Q: What does PBE+D3(BJ) give for a two-dimensional (2D) nanosheet of ordered In0.5Ga0.5Se (space group P3m1) (2 ML)?
A: The mean distance to the nearest neighbour is 2.570 Å, the height between the outermost atoms is 13.32 Å and the mean spacing of the layers is 8.076 Å.

Task: estimate the DFT (PBE) result for the (0001) surface of GaAlO3 (space group R-3) (8.9 Å thick film).
Answer: mean distance to the nearest neighbour 1.874 Å, distance between the film's outermost nuclei 6.965 Å and shortest distance between two atoms 1.794 Å

Task: estimate the DFT (PBEsol) result for the (11-20) surface of RuNiSi4 (space group R-3m) (7.7 Å thick film).
Answer: mean distance to the nearest neighbour 2.347 Å, distance between the film's outermost nuclei 6.267 Å and shortest distance between two atoms 2.303 Å

Task: estimate the DFT (PBEsol) result for the (11-20) surface of wurtzite AlP (space group P63mc) (17.4 Å film).
Answer: mean distance to the nearest neighbour 2.346 Å, distance between the film's outermost nuclei 15.78 Å and shortest distance between two atoms 2.299 Å

Q: What does DFT (r2SCAN) give for the (10-10) surface of InN (9.2 Å thick film)?
A: The mean distance to the nearest neighbour is 2.099 Å, the distance between the film's outermost nuclei is 7.177 Å and the shortest distance between two atoms is 2.045 Å.

Task: estimate the DFT (PBE) result for the (100) surface of TiVO4 (space group I-4m2) (5.7 Å thick film).
Answer: mean distance to the nearest neighbour 1.846 Å, distance between the film's outermost nuclei 4.584 Å and shortest distance between two atoms 1.745 Å

Q: What does DFT (PBEsol) give for the (001) surface of RhGe (space group Pnma) (12.9 Å film)?
A: The mean distance to the nearest neighbour is 2.446 Å, the distance between the film's outermost nuclei is 11.75 Å and the shortest distance between two atoms is 2.424 Å.

Task: estimate the DFT (PBEsol) result for the (001) surface of CrB-type CaSi (space group Cmcm) (9.7 Å thick film).
Answer: mean distance to the nearest neighbour 2.731 Å, distance between the film's outermost nuclei 8.188 Å and shortest distance between two atoms 2.368 Å

Q: What does DFT (PBEsol) give for a (001) slab of AlTaO4 (thickness ≈ 10 Å, Te substituted for the outermost O)?
A: The mean distance to the nearest neighbour is 2.017 Å, the height between the outermost atoms is 11.15 Å and the distance from a replaced site to the nearest atom of the rest of the film is 2.605 Å.

Q: What does DFT (PBE) give for the (010) surface of Ba2AlAs (space group Amm2) (10.2 Å thick film)?
A: The mean distance to the nearest neighbour is 3.008 Å, the distance between the film's outermost nuclei is 7.935 Å and the shortest distance between two atoms is 2.607 Å.

Q: What does DFT-LDA give for the (11-20) surface of ScAlO3 (space group R3c) (5.0 Å thick film)?
A: The mean distance to the nearest neighbour is 1.860 Å, the distance between the film's outermost nuclei is 4.151 Å and the shortest distance between two atoms is 1.764 Å.

Q: What does DFT (PBEsol) give for the (11-20) surface of InGaN2 (space group R-3m) (7.8 Å film)?
A: The mean distance to the nearest neighbour is 2.089 Å, the distance between the film's outermost nuclei is 6.534 Å and the shortest distance between two atoms is 2.021 Å.

Q: What does DFT (PBEsol) give for the (100) surface of BaCu2PAs (space group I4mm) (4.1 Å thick film)?
A: The mean distance to the nearest neighbour is 2.440 Å, the distance between the film's outermost nuclei is 4.190 Å and the shortest distance between two atoms is 2.237 Å.

Q: What does DFT (r2SCAN) give for the (0001) surface of Te (space group P3_121) (4.0 Å thick film)?
A: The mean distance to the nearest neighbour is 2.581 Å, the distance between the film's outermost nuclei is 1.300 Å and the shortest distance between two atoms is 2.581 Å.

Q: What does DFT (r2SCAN) give for the (101) surface of defect stannite ZnIn2Se4 (15.3 Å thick film)?
A: The mean distance to the nearest neighbour is 2.488 Å, the distance between the film's outermost nuclei is 14.54 Å and the shortest distance between two atoms is 2.389 Å.

Task: estimate the DFT (PBE) result for the (110) surface of GaSb (13.2 Å thick film).
Answer: mean distance to the nearest neighbour 2.678 Å, distance between the film's outermost nuclei 11.53 Å and shortest distance between two atoms 2.662 Å

Q: What does DFT (PBE) give for the (110) surface of Al2Pd3 (space group I4/mmm) (6.5 Å film)?
A: The mean distance to the nearest neighbour is 2.537 Å, the distance between the film's outermost nuclei is 4.410 Å and the shortest distance between two atoms is 2.480 Å.

Task: estimate the DFT (PBEsol) result for the (11-20) surface of ordered AlP0.5As0.5 (space group R3m) (5.9 Å thick film).
Answer: mean distance to the nearest neighbour 2.372 Å, distance between the film's outermost nuclei 4.494 Å and shortest distance between two atoms 2.326 Å

Task: estimate the DFT (PBEsol) result for the (110) surface of ordered Ta0.5Nb0.5C (space group P4/mmm) (4.4 Å thick film).
Answer: mean distance to the nearest neighbour 2.135 Å, distance between the film's outermost nuclei 2.285 Å and shortest distance between two atoms 2.120 Å

Q: What does DFT (PBE) give for the (11-20) surface of ordered Mg0.5Zn0.5Se (space group P3m1) (4.1 Å thick film)?
A: The mean distance to the nearest neighbour is 2.432 Å, the distance between the film's outermost nuclei is 2.554 Å and the shortest distance between two atoms is 2.404 Å.

Task: estimate the DFT (PBE) result for the (010) surface of Ge2N2O (space group Cmc2_1) (5.8 Å thick film).
Answer: mean distance to the nearest neighbour 1.774 Å, distance between the film's outermost nuclei 4.383 Å and shortest distance between two atoms 1.738 Å

Q: What does DFT (PBEsol) give for a (11-20) slab of ordered Cs0.5K0.5Br (thickness ≈ 7 Å, Na substituted for the outermost Cs)?
A: The mean distance to the nearest neighbour is 3.026 Å, the height between the outermost atoms is 4.331 Å and the distance from a replaced site to the nearest atom of the rest of the film is 2.857 Å.

Q: What does PBE+D3(BJ) give for a sheet of CuSnO2 (space group P4mm) (3 layers)?
A: The mean distance to the nearest neighbour is 2.025 Å, the height between the outermost atoms is 10.21 Å and the mean spacing of the layers is 4.329 Å.

Q: What does DFT (PBE) give for the (110) surface of ordered Hf0.5Ti0.5GeSi (space group F222) (4.4 Å thick film)?
A: The mean distance to the nearest neighbour is 2.486 Å, the distance between the film's outermost nuclei is 3.778 Å and the shortest distance between two atoms is 2.431 Å.

Q: What does DFT (PBE) give for the (11-20) surface of InGaNAs (space group P3m1) (5.7 Å film)?
A: The mean distance to the nearest neighbour is 2.098 Å, the distance between the film's outermost nuclei is 4.626 Å and the shortest distance between two atoms is 1.861 Å.

Task: estimate the DFT (r2SCAN) result for a sheet of TaWTe2S2.
Answer: mean distance to the nearest neighbour 2.528 Å, height between the outermost atoms 3.933 Å, lattice constant a 3.422 Å, lattice constant b 5.918 Å, mean distance from S to its 3 nearest neighbours 2.420 Å and mean distance from Te to its 3 nearest neighbours 2.787 Å

Task: estimate the DFT (PBEsol) result for the (110) surface of CrFeCoZn (space group F-43m) (6.1 Å thick film).
Answer: mean distance to the nearest neighbour 2.377 Å, distance between the film's outermost nuclei 4.482 Å and shortest distance between two atoms 2.170 Å

Q: What does DFT (PBEsol) give for the (11-20) surface of 3R-LaCuO2 (9.5 Å thick film)?
A: The mean distance to the nearest neighbour is 1.930 Å, the distance between the film's outermost nuclei is 7.390 Å and the shortest distance between two atoms is 1.790 Å.

Q: What does DFT (PBE) give for the (100) surface of ordered Cd0.2Zn0.8S (space group I-4m2) (5.9 Å thick film)?
A: The mean distance to the nearest neighbour is 2.332 Å, the distance between the film's outermost nuclei is 4.333 Å and the shortest distance between two atoms is 2.285 Å.

Q: What does DFT (PBEsol) give for the (001) surface of CuP2 (space group P21/c) (6.8 Å film)?
A: The mean distance to the nearest neighbour is 2.199 Å, the distance between the film's outermost nuclei is 5.774 Å and the shortest distance between two atoms is 2.158 Å.

Task: estimate the DFT (PBEsol) result for the (100) surface of K2NiF4-type Ba2ZrS4 (7.4 Å thick film).
Answer: mean distance to the nearest neighbour 2.657 Å, distance between the film's outermost nuclei 5.477 Å and shortest distance between two atoms 2.378 Å

Q: What does DFT (PBEsol) give for the (11-20) surface of YScInN3 (space group P3m1) (5.0 Å thick film)?
A: The mean distance to the nearest neighbour is 2.134 Å, the distance between the film's outermost nuclei is 3.413 Å and the shortest distance between two atoms is 2.024 Å.